Computed values

## Hf₃SnTi₂ (space group Cmmm)
DFT (r2SCAN) results
number of electrons in occupied 5p states per Sn atom: 3.1
mean energy of the filled tin 5p states measured from the Fermi level: -3.09 eV

## AgCuIn (space group Ima2)
DFT (r2SCAN) results
number of electrons in occupied 5p states per In atom: 2.5
mean energy of the filled indium 5p states measured from the Fermi level: -3.60 eV

## FeNi₁₂Sn₃ (space group P4/mmm)
DFT (r2SCAN) results
number of electrons in occupied 3d states per Fe atom: 6.5
mean energy of the filled iron 3d states measured from the Fermi level: -3.71 eV
number of electrons in occupied 3d states per Ni atom: 8.9
mean energy of the filled nickel 3d states measured from the Fermi level: -1.94 eV
number of electrons in occupied 5s states per Sn atom: 1.5
mean energy of the filled tin 5s states measured from the Fermi level: -8.58 eV

## LaCu3Zn2 (space group P6/mmm)
DFT (r2SCAN) results
number of electrons in occupied 3d states per Zn atom: 9.9
mean energy of the filled zinc 3d states measured from the Fermi level: -7.55 eV

## F₂OTe (space group P2₁)
r2SCAN+rVV10 results
number of electrons in occupied 2p states per F atom: 5.6
centre of gravity of the occupied F 2p states with respect to the top of the valence band: -2.81 eV

## Cu2AuZnAl (space group P21/m)
DFT (r2SCAN) results
number of electrons in occupied 3p states per Al atom: 2.5
mean energy of the filled aluminum 3p states measured from the Fermi level: -3.85 eV

## Fe₆Sn₆Y (space group P6/mmm)
DFT (r2SCAN) results
number of electrons in occupied 4d states per Y atom: 2.5
mean energy of the filled yttrium 4d states measured from the Fermi level: -2.84 eV
number of electrons in occupied 3d states per Fe atom: 6.8
mean energy of the filled iron 3d states measured from the Fermi level: -2.90 eV
number of electrons in occupied 5s states per Sn atom: 1.4
mean energy of the filled tin 5s states measured from the Fermi level: -8.07 eV

## Ba₂Se₆Tl₃U (space group C2/m)
r2SCAN+rVV10 results
number of electrons in occupied 6s states per Tl atom: 1.9
centre of gravity of the occupied Tl 6s states with respect to the top of the valence band: -4.12 eV
number of electrons in occupied 6p states per Tl atom: 1.0
number of electrons in occupied 5p states per Ba atom: 6.0
centre of gravity of the occupied Ba 5p states with respect to the top of the valence band: -12.40 eV
number of electrons in occupied 6d states per U atom: 2.7

## Hf3Fe2Ga4 (space group C2/m)
DFT (r2SCAN) results
number of electrons in occupied 4p states per Ga atom: 2.4
mean energy of the filled gallium 4p states measured from the Fermi level: -3.17 eV

## NaPmS₂ (space group R3̄m)
DFT (r2SCAN) results
number of electrons in occupied 5d states per Pm atom: 1.8
number of electrons in occupied 3p states per S atom: 4.9
centre of gravity of the occupied S 3p states with respect to the top of the valence band: -1.34 eV

## Ga₅Ni₂Ti (space group I4/mmm)
DFT (r2SCAN) results
number of electrons in occupied 3d states per Ti atom: 3.1
mean energy of the filled titanium 3d states measured from the Fermi level: -1.92 eV
number of electrons in occupied 3d states per Ni atom: 8.9
mean energy of the filled nickel 3d states measured from the Fermi level: -2.25 eV
number of electrons in occupied 4s states per Ga atom: 1.0
mean energy of the filled gallium 4s states measured from the Fermi level: -7.26 eV

## C₁₃H₁₆AgClN₂ (space group P1̄)
r2SCAN+rVV10 results
number of electrons in occupied 4d states per Ag atom: 9.8
centre of gravity of the occupied Ag 4d states with respect to the top of the valence band: -2.37 eV
number of electrons in occupied 2p states per C atom: 2.9
centre of gravity of the occupied C 2p states with respect to the top of the valence band: -5.03 eV
number of electrons in occupied 2p states per N atom: 3.0
centre of gravity of the occupied N 2p states with respect to the top of the valence band: -6.24 eV

## Rb2Al2O(AsO4)2 (space group P-1)
DFT (r2SCAN) results
number of electrons in occupied 4p states per As atom: 1.2
centre of gravity of the occupied As 4p states with respect to the top of the valence band: -4.50 eV
number of electrons in occupied 2p states per O atom: 5.1
centre of gravity of the occupied O 2p states with respect to the top of the valence band: -2.04 eV

## AlGaLa₆ (space group I4/mmm)
DFT (r2SCAN) results
number of electrons in occupied 5d states per La atom: 2.2
mean energy of the filled lanthanum 5d states measured from the Fermi level: -1.16 eV
number of electrons in occupied 4f states per La atom: 0.1
mean energy of the filled lanthanum 4f states measured from the Fermi level: -0.76 eV
number of electrons in occupied 4s states per Ga atom: 1.2
mean energy of the filled gallium 4s states measured from the Fermi level: -5.99 eV

## Ge₁₀Li₈Sm₇ (space group Cmmm)
DFT (r2SCAN) results
number of electrons in occupied 5d states per Sm atom: 2.2
mean energy of the filled samarium 5d states measured from the Fermi level: -2.06 eV
number of electrons in occupied 4s states per Ge atom: 1.4
mean energy of the filled germanium 4s states measured from the Fermi level: -8.21 eV
number of electrons in occupied 4p states per Ge atom: 3.2
mean energy of the filled germanium 4p states measured from the Fermi level: -2.06 eV

## AuGe₂LaRh (space group P4/nmm)
DFT (r2SCAN) results
number of electrons in occupied 5d states per Au atom: 9.6
mean energy of the filled gold 5d states measured from the Fermi level: -4.85 eV
number of electrons in occupied 4s states per Ge atom: 1.4
mean energy of the filled germanium 4s states measured from the Fermi level: -8.87 eV
number of electrons in occupied 4p states per Ge atom: 2.8
mean energy of the filled germanium 4p states measured from the Fermi level: -3.13 eV